According to DFT-r2SCAN, a substitutional Se impurity at the Br site (next to 1 Mn) in Rb2MnBr4 (I4/mmm) (1 in 16) has a unit-cell parameter a of 5.319 Å, a lattice parameter c of 16.91 Å, a mean distance between the dopant and the closest atom of 2.367 Å and a relative change in volume per atom of -0.877 %. According to DFT-r2SCAN, a substitutional Sn impurity at the Ga site (site 2 of 3) in Ag3Ga2AlSe6 (I-4) (1 in 4) has a unit-cell parameter a of 6.032 Å, a lattice parameter c of 33.87 Å, a mean distance between the dopant and its 4 nearest neighbours of 2.709 Å and a relative change in volume per atom of 3.557 %. According to DFT-r2SCAN, Y5Ag (P4/mmm) has a unit-cell parameter a of 3.575 Å, a lattice parameter c of 14.23 Å, a mass density of 5.044 g cm⁻³, an average nearest-neighbour interatomic distance of 3.356 Å and an average distance from Ag to its 8 nearest neighbors of 3.137 Å. At the DFT-PBEsol level, a substitutional Mn impurity at the Ni site in CoPd2Ni (Cmmm) (1 in 8) shows a unit-cell parameter a of 5.312 Å, a b-axis lattice constant of 7.243 Å, a lattice parameter c of 2.650 Å, a mean distance between the dopant and its 12 nearest neighbours of 2.639 Å and a relative change in volume per atom of 0.631 %. According to r2SCAN+D3(BJ), a substitutional P impurity at the Te site in V2Te (P4/nmm) (1 in 8) has a unit-cell parameter a of 3.190 Å, a lattice parameter c of 10.36 Å, a mean distance between the dopant and its 9 nearest neighbours of 2.775 Å and a relative change in volume per atom of -1.428 %. At the DFT-r2SCAN level, Ga substituting for B in ThRh2B2C (I4/mmm) (1 in 10) shows a unit-cell parameter a of 3.898 Å, a lattice parameter c of 10.39 Å, a mean distance between the dopant and the closest atom of 1.866 Å and a relative change in volume per atom of 3.350 %. According to DFT-r2SCAN, Ag4Cu (Cmcm) has a unit-cell parameter a of 4.006 Å, a b-axis lattice constant of 20.01 Å, a lattice parameter c of 4.036 Å, a mass density of 10.16 g cm⁻³, an average nearest-neighbour interatomic distance of 2.773 Å and a shortest nearest-neighbor distance of 2.694 Å. At the HSE06+D3 level, a substitutional Al impurity at the Ga site in GaS (R-3m) (12.5% Al) shows a unit-cell parameter a of 3.589 Å, a lattice parameter c of 23.79 Å, a mean distance between the dopant and its 4 nearest neighbours of 2.339 Å and a relative change in volume per atom of 0.117 %. At the r2SCAN+rVV10 level, ZrMoSe3Te (P3m1) shows a unit-cell parameter a of 3.519 Å and a lattice parameter c of 13.45 Å. According to DFT-r2SCAN, a substitutional Ag impurity at the Na site in NaHf2N3 (P-3m1) (1 in 4) has a unit-cell parameter a of 3.245 Å, a lattice parameter c of 8.305 Å, a mean distance between the dopant and its 6 nearest neighbours of 2.595 Å and a relative change in volume per atom of 0.288 %. At the DFT-HSE06 level, Rb2TeSe2 (Cmc21) shows a unit-cell parameter a of 8.047 Å, a b-axis lattice constant of 11.16 Å, a lattice parameter c of 8.151 Å, a mass density of 4.143 g cm⁻³, an average nearest-neighbour interatomic distance of 2.950 Å and a shortest nearest-neighbor distance of 2.553 Å. According to DFT-r2SCAN, a substitutional Bi impurity at the Te site in Cu2NiZnTe4 (I-42m) (1 in 16) has a unit-cell parameter a of 5.896 Å, a lattice parameter c of 11.69 Å, a mean distance between the dopant and its 4 nearest neighbours of 2.682 Å and a relative change in volume per atom of 0.480 %. At the DFT-r2SCAN level, NbMo2Al8 (C2/m) shows a unit-cell parameter a of 9.278 Å, a b-axis lattice constant of 3.681 Å, a lattice parameter c of 10.01 Å, a mass density of 4.962 g cm⁻³, an average nearest-neighbour interatomic distance of 2.650 Å and a β (conventional cell) of 101.4 deg. According to DFT-r2SCAN, a substitutional Co impurity at the Pd site in Sc4Pd2AuIn (R-3m) (1 in 8) has a unit-cell parameter a of 4.764 Å, a lattice parameter c of 23.55 Å, a mean distance between the dopant and its 14 nearest neighbours of 3.090 Å and a relative change in volume per atom of -0.484 %. At the DFT-r2SCAN level, TiAgAl2 (P4mm) shows a unit-cell parameter a of 2.974 Å, a lattice parameter c of 7.353 Å, a mass density of 5.355 g cm⁻³, an average nearest-neighbour interatomic distance of 2.722 Å and a shortest nearest-neighbor distance of 2.720 Å. At the DFT-r2SCAN level, a substitutional Sb impurity at the Pb site (site 2 of 3) in ordered PbSe0.25Te0.75 (Pmmm) (1 in 16) shows a unit-cell parameter a of 4.547 Å, a b-axis lattice constant of 6.449 Å, a lattice parameter c of 9.097 Å, a mean distance between the dopant and its 6 nearest neighbours of 3.105 Å and a relative change in volume per atom of -0.700 %. At the DFT-r2SCAN level, a substitutional Zr impurity at the Ir site in rutile-type IrO2 (1 in 8) shows a unit-cell parameter a of 4.545 Å, a lattice parameter c of 3.171 Å, a mean distance between the dopant and its 6 nearest neighbours of 2.058 Å and a relative change in volume per atom of 2.857 %. According to DFT-r2SCAN, MgPt5Ag2 (I4/mmm) has a unit-cell parameter a of 3.959 Å, a lattice parameter c of 16.00 Å, a mass density of 16.09 g cm⁻³, an average nearest-neighbour interatomic distance of 2.762 Å and a shortest nearest-neighbor distance of 2.749 Å. According to DFT-r2SCAN, S substituting for O (next to 1 Ni) in NiBi2O6 (P42/mnm) (1 in 24) has a unit-cell parameter a of 4.871 Å, a lattice parameter c of 9.798 Å, a mean distance between the dopant and the closest atom of 2.141 Å and a relative change in volume per atom of 2.949 %. At the DFT-PBEsol level, a substitutional Ge impurity at the Al site (site 1 of 2) in IrAl3 (Pnma) (1 in 24) shows a unit-cell parameter a of 7.033 Å, a b-axis lattice constant of 7.622 Å, a lattice parameter c of 4.737 Å, a mean distance between the dopant and its 3 nearest neighbours of 2.593 Å and a relative change in volume per atom of 0.382 %. According to DFT-r2SCAN, Zr4GaB (P4/mcc) has a unit-cell parameter a of 6.405 Å, a lattice parameter c of 5.398 Å, a mass density of 6.682 g cm⁻³, an average nearest-neighbour interatomic distance of 2.646 Å and an average distance from B to its 10 nearest neighbors of 2.648 Å. According to DFT-r2SCAN, a substitutional Zn impurity at the Al site (next to 2 As and 2 P) in Ga3Al4P2As5 (I-4m2) (1 in 8) has a unit-cell parameter a of 3.963 Å, a lattice parameter c of 39.34 Å, a mean distance between the dopant and its 4 nearest neighbours of 2.410 Å and a relative change in volume per atom of -0.218 %. According to DFT-r2SCAN, Sr3Mg2 (P4/mbm) has a unit-cell parameter a of 9.334 Å and a lattice parameter c of 4.900 Å. According to DFT-r2SCAN, a substitutional Pb impurity at the Sn site in In7Sn2 (P-31m) (1 in 6) has a unit-cell parameter a of 5.751 Å, a lattice parameter c of 8.418 Å, a mean distance between the dopant and its 12 nearest neighbours of 3.387 Å and a relative change in volume per atom of 0.624 %.